HSE06+BSE gives orthorhombic AgLiTl₂Br₂Cl₂ (Pmm2, orthorhombic) a spectral reflectance at 589 nm of 15.83 % and a n at 589 nm of 2.322.